Calculated properties

According to ωB97M-V//ωB97X-D3(BJ), electron-impact ion-pair formation from gas-phase Rh(NH2)(OAc)2 yielding Rh(NH2)(OAc)⁺ and OAc⁻ (remark: not checked against measurements) has a thermochemical threshold at 0 K of 7.93 eV.

At the PBE0-D3(BJ)//ωB97X-D3(BJ) level, the gas-phase dissociation TiMe4 → TiMe3 + CH3 (remark: not checked against measurements) shows a bond dissociation energy (BDE) at 0 K of 2.60 eV.

According to binary-encounter-Bethe (BEB) theory on Hartree-Fock orbitals with an ωB97M-V threshold, gaseous Zr(SiH3)Cl3 (name: trichloro(silyl)zirconium) (remark: not checked against measurements; Hartree-Fock's electronic state may differ from DFT's) has a Maxwellian electron-impact ionization rate coefficient at Te = 2 eV of 3.3e-16 m³/s, a Maxwellian electron-impact ionization rate coefficient at Te = 3 eV of 3.1e-15 m³/s, a Maxwellian electron-impact ionization rate coefficient at Te = 5 eV of 2.2e-14 m³/s and a Maxwellian electron-impact ionization rate coefficient at Te = 10 eV of 1.2e-13 m³/s.

At the rev-vdW-DF2//r2SCAN+rVV10 level, the reaction Hf(NMe2)4 → C8H23HfN4* + H* (by C-H scission; Hf(NMe2)4 = tetrakis(dimethylamido)hafnium) at a full inhibitor layer of CF3COOH (bound by CF3COOH → C2O2F3* + ½ H2; 6.3 per nm²), less one molecule per cell, on clean (0001) facet of Ru (1.57 nm² cell) (remark: not checked against measurements; the adsorbed precursor is ionized, so this holds only at about one per cell) shows an energy barrier with respect to the adsorbed state of 1.40 eV.

According to HSE06 + transition-state theory with a kT/h prefactor, oxygen vacancy (V_O) close to the interface between amorphous HfO2 and amorphous SiO2 (0.8 Å into the amorphous SiO2 from interface 1, total charge 0, reaction: the O vacancy + H2 → 2 H on its cations) (remark: one path at one site in one model; the bonds that change differ from those named; may include a change elsewhere in the stack; not checked against measurements) has a log10 of the ZPE-corrected forward rate constant in s⁻¹ at 125 °C of -22.7, a log10 of the ZPE-corrected forward rate constant in s⁻¹ at 400 °C of -7.9, a log10(k_reverse [s⁻¹]) at 125 °C, incl. ZPE of -9.5 and a log10(k_reverse [s⁻¹]) at 400 °C, incl. ZPE of -0.1.

At the DFT-r2SCAN level, 4.5×10²⁰ cm⁻³ B-doped SiC (polytype 3C, F-43m, C-site dopant fraction 0.926%) (periodic array of neutral dopants, at the undoped r2SCAN lattice, no spin-orbit coupling) (remark: not checked against measurements; its carriers are neither clearly free nor bound) shows a total magnetic moment per dopant of 0.71 μ_B, a site-projected magnetic moment of B of 0.09 μ_B and a magnetic moment on the neighbours of B of 0.06 μ_B.

At the PBE0-D3(BJ) on r2SCAN+rVV10 geometries level, one Ne atom in hydrogenated amorphous carbon (a-C:H) with 36% H (modelled as C96H54) (at one cell's bottleneck, centred 1.65 Å from the nearest atom of the undisturbed glass, closest contact Ne to H 1.85 Å) (remark: not checked against measurements; the glass is a bond-switching model) shows an energy barrier for permeation from the gas phase to the highest saddle point on the most favourable path through the glass of 0.87 eV and a bottleneck energy of the easiest diffusion path through the glass, relative to the most stable site of 0.91 eV.

At the rev-vdW-DF2 level, atomic N adsorbed on Sc/Si-terminated ScSi(010) (axes c < a < b) shows a minimum adsorbate–surface N–Si distance of 1.82 Å and a minimum adsorbate–surface N–Sc distance of 2.05 Å.

According to HSE06 on r2SCAN geometries, a Zn atom (bonded to 4 O; 3.64 Å from the defect) at an O vacancy holding two H (charge 0; as two H on metals; the missing O was bonded to 2 Ga and 1 Zn; nearest metals Ga at 1.7 Å, Zn at 1.9 Å, Ga at 2.9 Å, Zn at 3.4 Å and Zn at 3.6 Å) in non-crystalline Ga-Zn oxide of metal composition Ga:Zn = 1:5 (remark: such values missed their lab check; a learned potential made the glass; includes a lasting rearrangement of the glass) has a ⁶⁷Zn quadrupolar coupling constant C_Q of -19.1 MHz.

According to a collision-limit estimate on r2SCAN-D4//PBE0-D3(BJ), the gas-phase reaction SiH3(OMe) → SiH3 + OMe (remark: not checked against measurements) has a common logarithm of an upper bound on the high-pressure-limit rate constant in s⁻¹ at 200 °C of -28.5, a common logarithm of an upper bound on the high-pressure-limit rate constant in s⁻¹ at 300 °C of -20.4 and a common logarithm of an upper bound on the high-pressure-limit rate constant in s⁻¹ at 400 °C of -14.7.

According to PBE0-D3(BJ)//ωB97X-D3(BJ), the gas-phase dissociative electron attachment e⁻ + GaMe2(iPr) → GaMe2 + iPr⁻ (remark: not checked against measurements) has a thermochemical threshold at 0 K of 3.07 eV.

At the DFT-r2SCAN level, an O atom (bonded to 1 In and 2 Ga; 3.78 Å from the defect) at interstitial H (charge -1; as H on metal; nearest metals Zn at 1.7 Å, In at 1.8 Å, Zn at 2.8 Å, In at 2.8 Å and Ga at 2.9 Å) in amorphous InGaZnO4 (remark: not checked against measurements; a learned potential made the glass; usually not the lowest form at this charge; without the cell's charged background, about 0.2 eV higher per unit of positive charge; with the core hole its sign may differ) shows an initial-state O 1s core-level shift (CLS) from the mean O binding energy in the defect-free film of -0.04 eV and an initial-state O 1s core-level binding energy shift relative to the same atom in the defect-free structure of 0.09 eV.

According to DFT-r2SCAN, a free-standing 0.75 nm thick (100) film of RuAl (Pm-3m) (5 atomic layers, both faces Al-terminated, with 5.6 H atoms/nm² adsorbed in an ordered layer on the top face) (remark: not checked against measurements) has a surface binding energy per adsorbed H atom with respect to ½ H2 (negative if favourable, not ZPE-corrected) of -0.03 eV.

According to DD-RSH-CAM, N on O's site in MgAl2O4 spinel (Fd-3m) (remark: this method missed its lab check on levels) has a ZPL energy for electron capture by the 0 charge state of 4.96 eV, a lattice relaxation energy for electron capture by the 0 charge state of 1.54 eV, a mean energy of the phonons coupled to electron capture by a center of charge 0 of 80 meV, a lower bound on the electron–phonon coupling strength (Huang–Rhys S) for electron capture at defect charge 0 of 19.1, a classical electron capture barrier ΔEb (initial charge 0) of 1.91 eV and a PL peak position for radiative electron capture by the 0 charge state of 3.43 eV.

At the B2GP-PLYP-D3(BJ)//ωB97X-D3(BJ) level, the gas-phase dissociative ionization e⁻ + SnH(SiH3) → SnH + SiH3⁺ + 2 e⁻ (remark: not checked against measurements) shows a thermochemical threshold at 0 K of 10.21 eV.

At the rev-vdW-DF2 level, IrCp adsorbed on Ir(111) precovered with 5.8 O per nm² (1.03 nm² cell) (remark: this method missed its lab check on clean surfaces) shows a ΔEf (vs. Ir(s), CH4(g), H2(g)) of 5.16 eV and a shift in adsorption energy vs. the clean surface (positive if weaker) of 0.24 eV.

According to r2SCAN-D4/SMD//B3LYP-D4, the wet-etch step in which aqueous HF2⁻ and NH4⁺ together break the Si-O bond of the SiO2 model Si(OH)3-OSiH3 (3 further explicit waters, etchant at 1 mol/L, its parts already together, associative path) (remark: this method missed its lab check) has a Gibbs energy change ΔG for forming the prereaction complex from the separated reactants at 25 °C of 1.9 kJ mol⁻¹, an activation free energy from the separated reactants to the first transition state (Si–F bond formation) at 25 °C of 42.8 kJ mol⁻¹, a G(first intermediate, adduct) − G(separated reactants) at 25 °C of 28.8 kJ mol⁻¹, a ΔG(separated reactants → adduct Int2) at 25 °C of 30.3 kJ mol⁻¹, a ΔG‡ for Si-O bond cleavage via TS3 measured from the separated reactants at 25 °C of 35.3 kJ mol⁻¹ and a Gibbs energy ΔG of the post-reactive complex relative to the reactants at infinite separation (25 °C) of 2.2 kJ mol⁻¹.

According to r2SCAN on r2SCAN+rVV10 geometries, the reaction Si-O + HF → Si-F + H-O of one molecule with one Si-O bond in densified vitreous SiO2 (at one 1.65 Å bond picked for a low transition state, with the attacked Si bonded to 4 O, and the leaving O to 2 Si at an angle of 124° to the bond) (remark: barely checked against measurements; the glass is a bond-switching model; probably about 0.2 eV too low, to judge by coupled cluster on molecules) has a TS energy (relative to the isolated molecule and bare glass) of 0.49 eV and an E_act with respect to the molecule's most favorable state next to the bond of 0.40 eV.

At the transition-state theory on rev-vdW-DF2//r2SCAN+rVV10 level, the reaction O-H* + WF6 → O-WF5* + HF on amorphous Al2O3 with 7.2 OH/nm² (1.11 nm² cell, gas at 10 Pa) (remark: this method missed its lab check on sticking probabilities; a higher saddle may lie on the way; one patch of a glass that a learned potential made; other bonds change too; the slab has a lower form) shows a log10 kr (reverse reaction, kr in s⁻¹) at 250 °C of 7.8 and a log10 of the fraction of impinging molecules that react at 250 °C of -1.1.

At the B2GP-PLYP-D3(BJ)//ωB97X-D3(BJ) level, the gas-phase dissociation GaPhCl2 → GaCl2 + Ph (remark: not checked against measurements) shows a bond dissociation energy (BDE) at 0 K of 3.77 eV.

According to DD-RSH-CAM, B on O's site in ZrO2 (P42/nmc) (remark: an unsure finite-size correction) has a (5+/3-) level relative to the valence band maximum of 5.18 eV and a (5+/3-) level's depth below the conduction band minimum of 1.48 eV.

According to RPBE//rev-vdW-DF2, CH2N_ads → CH2_ads + N_ads on silicon-terminated Mo3Si(110) has a forward activation barrier from the adsorbed reactant of 1.50 eV.

At the HSE06-D3//r2SCAN+rVV10 level, trisilylamine adsorbed on bare β-Ga2O3(010) (coverage 0.73 per nm², reacted: split into Si3NH8 (on Ga and O) and H (on Ga), 1 Si-H bond opened) (remark: not checked against measurements; the surface is metastable, as it has a lower form; other products may be lower) shows an energy of reactive adsorption from the gas phase, negative for exothermic adsorption of -3.79 eV.

According to DD-PBE0, one N atom replacing one O atom in amorphous In-Ga-Zn oxide (In:Ga:Zn atomic ratio 1:4:1) (at an O site originally bonded to Ga at 1.82 Å, Ga at 2.03 Å, Ga at 2.18 Å, In at 2.34 Å, Fermi level at the conduction band minimum, against ½N2 and ½O2) (remark: a learned potential made the glass; not checked against measurements, and a related check on crystals missed; a single hole may be bound too weakly; one site in one model) has a defect formation energy, q = 0 of 4.81 eV.